LDA run on diamond-cubic Ge (Fd-3m) finished: calculated E_gap = 0.29 eV
PBE run on AgInI4 (P2/m, No. 10), 2D form, 2 layers finished: calculated E_gap = 0.58 eV